Calculations on surface decomposition of AlHCl2* to AlHCl* + Cl* on the Al termination of NiAl(100) with rev-vdW-DF2 (remark: this method missed its lab check) yield an activation energy (Ea) relative to the adsorbed reactant state of 0.26 eV and a transition-state level on the energy profile, with the gas-phase reactant as zero of -2.33 eV. With r2SCAN+rVV10//rev-vdW-DF2, we obtain for surface decomposition of SiCl3CH3* to SiCl2CH3* + Cl* on the Si termination of Mo5Si3(110) (remark: the same calculation in rev-vdW-DF2 missed its lab check) an activation energy (Ea) relative to the adsorbed reactant state of 0.70 eV and a transition-state level on the energy profile, with the gas-phase reactant as zero of 0.26 eV.